AgMg2Ga2NOF12 (Cm, No. 8), (10-1) facet | DFT-r2SCAN (remark: may be polar) | surface energy per unit area 0.6 J m⁻²
Cs2Se2O7 (P21), (11-2) surface | DFT-r2SCAN (remark: perhaps lowered by a distortion) | surface energy per unit area 0.2 J m⁻²
SrHfO3 (Pnma), (001) surface | DFT-r2SCAN | surface energy per unit area 1.4 J m⁻²
intermetallic CaNi4Ga2 (P4_2/mnm, No. 136), (221) facet, spin-unpolarized | DFT-r2SCAN | surface energy per unit area 1.4 J m⁻²
Mn2B5 (manganese boride) (C2/m, No. 12), (001) facet, spin-unpolarized | DFT-PBEsol | surface energy per unit area 2.8 J m⁻²
intermetallic Th5FePd14 (C2/m, No. 12), (001) facet | DFT-r2SCAN | surface energy per unit area 1.2 J m⁻²
Ba2AgScO4 (P4/mmm), (102) surface | DFT-r2SCAN | surface energy per unit area 0.9 J m⁻²
β-CrPO4, (111) facet | r2SCAN+U | surface energy per unit area 1.2 J m⁻²
La2CuNiO5 (C2/c), (110) surface | r2SCAN+U (remark: may be polar) | surface energy per unit area 1.2 J m⁻²
HgCdO2 (Pmma), (010) surface | r2SCAN+rVV10 | surface energy per unit area 0.6 J m⁻²
ordered Sn0.8Ge0.2 (Imma, No. 74), (101) facet | DFT-r2SCAN | surface energy per unit area 0.8 J m⁻²
AcNi2Ge (R-3m), (0001) surface, no spin | DFT-r2SCAN | surface energy per unit area 1.2 J m⁻²
Fe2Co4AlGe (iron cobalt aluminum germanide) (P4/mmm, No. 123), (001) facet | DFT-r2SCAN | surface energy per unit area 2.7 J m⁻²
Na3CaY3Te7 (sodium calcium yttrium telluride) (R3m, No. 160), (11-20) facet | r2SCAN+rVV10 | surface energy per unit area 0.7 J m⁻²
MnGeO4 (Pmn2_1, No. 31), (010) facet | r2SCAN+U | surface energy per unit area 1.1 J m⁻²
AgInS2 (silver indium sulfide) (P3m1, No. 156), (10-10) facet | DFT-r2SCAN (remark: may be polar) | surface energy per unit area 0.4 J m⁻²